Simulation summary

We ran r²SCAN on Se substituting for I (next to 1 Bi, 4 I, 4 O and 4 Y) in a sheet of YBiO2I2 (1 in 8) and found that its substitution energy E$_{sub}$ is 1.88 eV. When W substituting for V in CaV2O6 in C2/m (1 in 6) is calculated with GGA-PBEsol (remark: doubtful), the substitution energy E$_{sub}$ is 1.34 eV. When the point defect $\mathrm{Sb_{Sn}}$ (8-fold site) in La$_2$Rh$_4$AgSn$_3$ in C222, #21 (sublattice concentration 1/9) is calculated with r2SCAN+SOC (remark: doubtful: it includes the strain energy of another functional's geometry), the substitution energy E$_{sub}$ is -0.30 eV. We ran GGA-PBEsol on In substituting for Pb (site 1 of 2) in Pb2ZrNbO6 in R3m (1 in 8) and found that its substitution energy E$_{sub}$ is -0.69 eV. When the point defect $\mathrm{Cu_{Zn}}$ (site 1 of 3) in Mg$_2$Zn$_3$Se$_2$Te$_3$ in Cm, #8 (sublattice concentration 1/9) is calculated with PBEsol+D3 (remark: doubtful: it includes the strain energy of another functional's geometry), the substitution energy E$_{sub}$ is 1.24 eV. When the point defect $\mathrm{Ga_{Pt}}$ (site 2 of 3) in tetragonal Pt$_3$Al in P4/mbm, #127 (sublattice concentration 1/24) is calculated with GGA-PBEsol, the substitution energy E$_{sub}$ is -0.74 eV. When the point defect $\mathrm{In_{Zn}}$ in Ca$_3$Ni$_7$Zn$_2$ in C2/m, #12 (sublattice concentration 1/6) is calculated with optPBE-vdW (remark: doubtful: it includes the strain energy of another functional's geometry), the substitution energy E$_{sub}$ is 0.53 eV. When the point defect $\mathrm{Al_{B}}$ in AlB2-type VB$_2$ in P6/mmm, #191 (sublattice concentration 1/16) is calculated with GGA-PBEsol, the substitution energy E$_{sub}$ is 4.58 eV. We ran r2SCAN+rVV10 on the point defect $\mathrm{P_{Te}}$ (next to 3 Cd and 1 Zn) in CdZn$_4$Se$_2$Te$_3$ in Cm, #8 (sublattice concentration 1/9) (remark: doubtful: it includes the strain energy of another functional's geometry) and found that its substitution energy E$_{sub}$ is 1.02 eV. When the point defect $\mathrm{As_{Se}}$ (site 4 of 4) in Ga$_3$Se$_2$S in P3m1, #156 (sublattice concentration 1/12) is calculated with rVV10, the substitution energy E$_{sub}$ is 1.44 eV. We ran GGA-PBEsol on the point defect $\mathrm{Sc_{Nb}}$ in NbRh in P4/mmm, #123 (sublattice concentration 1/16) (remark: doubtful) and found that its substitution energy E$_{sub}$ is -0.46 eV. When the point defect $\mathrm{Cr_{Cu}}$ in delafossite LaCuO$_2$ in R$\bar{3}$m, #166 (sublattice concentration 1/8) is calculated with r2SCAN+rVV10, the substitution energy E$_{sub}$ is 0.07 eV. We ran SG4 on the point defect $\mathrm{N_{Se}}$ in Ni$_3$In$_2$Se$_2$ shandite (sublattice concentration 1/8) and found that its substitution energy E$_{sub}$ is 1.69 eV. When As substituting for Ge in La2GeI2 in R-3m (1 in 7) is calculated with r2SCAN-L (remark: doubtful: it includes the strain energy of another functional's geometry), the substitution energy E$_{sub}$ is -3.08 eV. When S substituting for O (site 3 of 5) in Lu2TiSiO7 in Cm (1 in 21) is calculated with r²SCAN, the substitution energy E$_{sub}$ is 3.82 eV. We ran GGA-PBEsol on the point defect $\mathrm{Bi_{Sn}}$ in Pb$_5$Sn$_2$Se$_7$ in P$\bar{1}$, #2 (sublattice concentration 1/4) and found that its substitution energy E$_{sub}$ is 0.53 eV.